DFT results

compound & space group & case & method & remark & result \\
\hline
wurtzite aluminum nitride & #186 & Sc_Al-Ge_Al complex, lowest formation energy configuration for each q & DFT (r2SCAN) & its two charges lie on unlike sites or axes; not checked against measurements & transition level (+/−) above Ev 3.99 eV; pressure coefficient of the (+1/-1) transition level relative to the valence band maximum 22 meV/GPa; shift per unit pressure of the (+1/-1) trap depth measured from the conduction band edge, EC − ET 20 meV/GPa \\
zircon-type hafnium orthosilicate & - & H_i-Y_Hf complex, lowest formation energy configuration for each q & HSEsol & the pair may not be bound; not checked against measurements & transition level (0/2−) above Ev 5.19 eV; pressure coefficient of the (0/-2) transition level relative to the valence band maximum 8 meV/GPa; shift per unit pressure of the (0/-2) trap depth measured from the conduction band edge, EC − ET 15 meV/GPa \\